Computed values

compound, space group, case, theory, result
Sc2TeS, "R3m, #160", "point defect V_Te⁰, 28-atom cell, from the pure elements", r2SCAN, formation energy E_f 3.6 eV
Fe4As3PSe4, "P1, #1", -, TASK, calculated energy band gap 0.7 eV